Computed values

With optB88-vdW//rev-vdW-DF2, we obtain for the reaction Ru(CH2CHCHCH2)(PhEt)(g) + 24 N2O(g) → Ru(s) + 12 CO2(g) + 8 H2(g) + 24 N2(g) (PhEt: ethylbenzene) (remark: this method missed its lab check, putting depositions too far uphill) an electronic reaction energy ΔEr of -56.50 eV, a thermodynamic driving force as ΔG of reaction at 200 °C, each gas at 1 bar of -71.62 eV, a thermodynamic driving force as ΔG of reaction at 300 °C, each gas at 1 bar of -74.26 eV and a thermodynamic driving force as ΔG of reaction at 400 °C, each gas at 1 bar of -76.96 eV.
Calculations on the reaction Mo(CH2CHCH2)Cp(CO)2(g) + 4 N2H4(g) → Mo(s) + 8 HCN(g) + 2 CO(g) + 9 H2(g) with RPBE//rev-vdW-DF2 (remark: this method missed its lab check, putting depositions too far uphill) yield an electronic reaction energy ΔEr of 9.27 eV, a thermodynamic driving force as ΔG of reaction at 200 °C, each gas at 1 bar of -2.75 eV, a thermodynamic driving force as ΔG of reaction at 300 °C, each gas at 1 bar of -4.72 eV and a thermodynamic driving force as ΔG of reaction at 400 °C, each gas at 1 bar of -6.71 eV.